DFT results

Task: estimate the HSE06 on r2SCAN geometries result for an O atom (neighbours Ga at 1.89 Å (which has 4 O), Zn at 2.01 Å (5 O), Zn at 2.12 Å (5 O), In at 2.27 Å (6 O); 2.49 Å from the defect) at interstitial H (charge 0; as H on metal; nearest metals Zn at 1.7 Å, Zn at 2.3 Å, In at 2.7 Å, Ga at 2.7 Å and Zn at 3.0 Å) in amorphous In-Ga-Zn oxide (In:Ga:Zn = 1:1:2) (remark: a learned potential made the glass; this form is never the stable one in HSE06).
Answer: ¹⁷O a_iso -28.7 MHz, principal ¹⁷O HFCC (smallest in magnitude) -15.3 MHz, intermediate-magnitude principal value of the ¹⁷O hyperfine tensor -15.5 MHz and principal ¹⁷O hyperfine coupling constant of largest magnitude -55.4 MHz

Task: estimate the HSE06 on r2SCAN geometries result for an O atom (neighbours Ga at 1.86 Å (which has 3 O), In at 2.21 Å (6 O), In at 2.27 Å (5 O); 3.04 Å from the defect) at an O vacancy (charge +1; the missing O was bonded to 2 In and 1 Ga; nearest metals Ga at 1.8 Å, In at 2.5 Å, In at 2.6 Å, Ga at 2.9 Å and In at 3.6 Å) in amorphous In-Ga oxide (In:Ga = 3:1) (remark: not checked against measurements; a learned potential made the glass; it may ionize in a larger cell; this form is never the stable one in HSE06).
Answer: ¹⁷O a_iso -44.8 MHz, principal ¹⁷O HFCC (smallest in magnitude) -33.0 MHz, intermediate-magnitude principal value of the ¹⁷O hyperfine tensor -33.6 MHz and principal ¹⁷O hyperfine coupling constant of largest magnitude -67.9 MHz

Q: What does HSE06 on r2SCAN geometries give for an O atom (neighbours Zn at 1.99 Å (which has 4 O), Zn at 2.00 Å (3 O), Zn at 2.01 Å (4 O), Zn at 2.15 Å (4 O); 2.68 Å from the defect) at an O vacancy (charge +1; the missing O was bonded to 4 Zn; nearest metals Zn at 1.8 Å, Zn at 2.1 Å, Zn at 2.3 Å, Zn at 2.6 Å and Zn at 3.6 Å) in amorphous indium-zinc oxide (1:5 In:Zn) (remark: not checked against measurements; a learned potential made the glass; it may ionize in a larger cell; this form is never the stable one in HSE06)?
A: The ¹⁷O a_iso is -48.9 MHz, the principal ¹⁷O HFCC (smallest in magnitude) is -41.9 MHz, the intermediate-magnitude principal value of the ¹⁷O hyperfine tensor is -42.1 MHz and the principal ¹⁷O hyperfine coupling constant of largest magnitude is -62.8 MHz.

Task: estimate the HSE06 on r2SCAN geometries result for an O atom (neighbours Ga at 1.82 Å (which has 3 O), Ga at 1.83 Å (4 O), In at 2.17 Å (6 O); 2.75 Å from the defect) at an O vacancy (charge +1; the missing O was bonded to 1 Ga and 3 Zn; nearest metals Ga at 1.6 Å, Zn at 2.0 Å, Zn at 2.7 Å, Zn at 2.8 Å and Ga at 3.6 Å) in InGaZnO₄ in the amorphous state (remark: not checked against measurements; a learned potential made the glass; this form is never the stable one in HSE06).
Answer: ¹⁷O a_iso -27.3 MHz, principal ¹⁷O HFCC (smallest in magnitude) -16.0 MHz, intermediate-magnitude principal value of the ¹⁷O hyperfine tensor -16.6 MHz and principal ¹⁷O hyperfine coupling constant of largest magnitude -49.3 MHz

Q: What does LAK on r2SCAN geometries give for an O atom (neighbours Zn at 1.97 Å (which has 4 O), In at 2.05 Å (4 O), In at 2.06 Å (5 O); 2.92 Å from the defect) at an O vacancy holding one H (charge 0; as H on metal; the missing O was bonded to 2 In and 1 Zn; nearest metals Zn at 1.8 Å, In at 2.1 Å, In at 2.3 Å, In at 3.4 Å and Zn at 3.4 Å) in amorphous indium gallium zinc oxide with an atomic ratio of In:Ga:Zn = 2:1:3 (remark: not checked against measurements; a learned potential made the glass; it may ionize in a larger cell; this form is never the stable one in HSE06)?
A: The ¹⁷O a_iso is -39.2 MHz, the principal ¹⁷O HFCC (smallest in magnitude) is -27.1 MHz, the intermediate-magnitude principal value of the ¹⁷O hyperfine tensor is -27.4 MHz and the principal ¹⁷O hyperfine coupling constant of largest magnitude is -63.1 MHz.

Task: estimate the LAK on r2SCAN geometries result for an O atom (neighbours In at 2.13 Å (which has 4 O), In at 2.13 Å (5 O), In at 2.30 Å (4 O), In at 2.45 Å (6 O); 2.48 Å from the defect) at an O vacancy (charge +1; the missing O was bonded to 3 In and 1 Zn; nearest metals In at 1.7 Å, Zn at 2.4 Å, In at 2.7 Å, In at 2.9 Å and In at 2.9 Å) in amorphous indium-zinc oxide (5:1 In:Zn) (remark: not checked against measurements; a learned potential made the glass; it may ionize in a larger cell; this form is never the stable one in HSE06).
Answer: ¹⁷O a_iso -109 MHz, principal ¹⁷O HFCC (smallest in magnitude) -100 MHz, intermediate-magnitude principal value of the ¹⁷O hyperfine tensor -100 MHz and principal ¹⁷O hyperfine coupling constant of largest magnitude -129 MHz

Task: estimate the HSE06 on r2SCAN geometries result for an O atom (neighbours Ga at 1.91 Å (which has 5 O), Ga at 1.93 Å (4 O), Ga at 1.94 Å (3 O); 2.9 Å from the defect) at an O vacancy holding one H (charge 0; as H on metal; the missing O was bonded to 3 Ga; nearest metals Ga at 1.7 Å, Ga at 2.0 Å, Ga at 2.2 Å, Ga at 3.0 Å and Ga at 3.4 Å) in amorphous Ga2O3 (remark: not checked against measurements; a learned potential made the glass; this form is never the stable one in HSE06).
Answer: ¹⁷O a_iso -104 MHz, principal ¹⁷O HFCC (smallest in magnitude) -95.0 MHz, intermediate-magnitude principal value of the ¹⁷O hyperfine tensor -95.0 MHz and principal ¹⁷O hyperfine coupling constant of largest magnitude -121 MHz

Task: estimate the HSE06 on r2SCAN geometries result for an O atom (neighbours Ga at 1.86 Å (which has 4 O), Ga at 1.92 Å (3 O), Ga at 1.92 Å (4 O); 2.67 Å from the defect) at an O vacancy (charge +1; the missing O was bonded to 1 In and 2 Ga; nearest metals In at 1.4 Å, Ga at 1.8 Å, Ga at 3.2 Å, Ga at 3.3 Å and Ga at 3.4 Å) in amorphous indium gallium zinc oxide with an atomic ratio of In:Ga:Zn = 1:4:1 (remark: not checked against measurements; a learned potential made the glass; this form is never the stable one in HSE06).
Answer: ¹⁷O a_iso -47.9 MHz, principal ¹⁷O HFCC (smallest in magnitude) -36.8 MHz, intermediate-magnitude principal value of the ¹⁷O hyperfine tensor -37.1 MHz and principal ¹⁷O hyperfine coupling constant of largest magnitude -69.9 MHz

Q: What does LAK on r2SCAN geometries give for an O atom (neighbours Ga at 1.84 Å (which has 4 O), Ga at 1.87 Å (3 O), Ga at 1.93 Å (5 O); 2.26 Å from the defect) at an O vacancy (charge +1; the missing O was bonded to 1 Ga and 3 Zn; nearest metals Zn at 1.4 Å, Ga at 1.6 Å, Ga at 3.2 Å, Zn at 3.2 Å and Ga at 3.6 Å) in amorphous indium gallium zinc oxide with an atomic ratio of In:Ga:Zn = 1:3:2 (remark: not checked against measurements; a learned potential made the glass; this form is never the stable one in HSE06)?
A: The ¹⁷O a_iso is -48.4 MHz, the principal ¹⁷O HFCC (smallest in magnitude) is -36.4 MHz, the intermediate-magnitude principal value of the ¹⁷O hyperfine tensor is -36.5 MHz and the principal ¹⁷O hyperfine coupling constant of largest magnitude is -72.4 MHz.

Q: What does LAK on r2SCAN geometries give for an O atom (neighbours Ga at 1.85 Å (which has 4 O), Ga at 2.16 Å (5 O), In at 2.18 Å (4 O), Ga at 2.33 Å (6 O); 2.43 Å from the defect) at an O vacancy holding one H (charge 0; as H on metal; the missing O was bonded to 3 Ga; nearest metals Ga at 1.8 Å, Ga at 2.1 Å, Ga at 2.3 Å, Ga at 3.2 Å and Ga at 3.3 Å) in amorphous indium-gallium oxide (1:5 In:Ga) (remark: not checked against measurements; a learned potential made the glass; it may ionize in a larger cell; this form is never the stable one in HSE06)?
A: The ¹⁷O a_iso is -71.0 MHz, the principal ¹⁷O HFCC (smallest in magnitude) is -57.0 MHz, the intermediate-magnitude principal value of the ¹⁷O hyperfine tensor is -57.0 MHz and the principal ¹⁷O hyperfine coupling constant of largest magnitude is -98.0 MHz.

Task: estimate the HSE06 on r2SCAN geometries result for an O atom (neighbours Ga at 1.84 Å (which has 4 O), Zn at 2.00 Å (4 O), In at 2.27 Å (5 O), In at 2.29 Å (5 O); 2.46 Å from the defect) at an O vacancy (charge +1; the missing O was bonded to 3 In and 1 Ga; nearest metals In at 1.9 Å, In at 2.0 Å, Ga at 2.4 Å, In at 2.8 Å and Zn at 3.3 Å) in amorphous indium gallium zinc oxide with an atomic ratio of In:Ga:Zn = 2:1:1 (remark: not checked against measurements; a learned potential made the glass; it may ionize in a larger cell; this form is never the stable one in HSE06).
Answer: ¹⁷O a_iso -70.2 MHz, principal ¹⁷O HFCC (smallest in magnitude) -62.3 MHz, intermediate-magnitude principal value of the ¹⁷O hyperfine tensor -62.5 MHz and principal ¹⁷O hyperfine coupling constant of largest magnitude -85.8 MHz

Task: estimate the HSE06 on r2SCAN geometries result for an O atom (neighbours Zn at 1.96 Å (which has 3 O), In at 2.10 Å (6 O), Zn at 2.10 Å (5 O), In at 2.21 Å (5 O); 3.01 Å from the defect) at an O vacancy (charge +1; the missing O was bonded to 2 In and 2 Zn; nearest metals Zn at 1.7 Å, In at 2.1 Å, In at 2.2 Å, Zn at 2.9 Å and Zn at 3.4 Å) in amorphous indium gallium zinc oxide with an atomic ratio of In:Ga:Zn = 5:1:3 (remark: not checked against measurements; a learned potential made the glass; the structure isn't a minimum in HSE06; it may ionize in a larger cell; this form is never the stable one in HSE06).
Answer: ¹⁷O a_iso -41.4 MHz, principal ¹⁷O HFCC (smallest in magnitude) -34.1 MHz, intermediate-magnitude principal value of the ¹⁷O hyperfine tensor -34.3 MHz and principal ¹⁷O hyperfine coupling constant of largest magnitude -55.9 MHz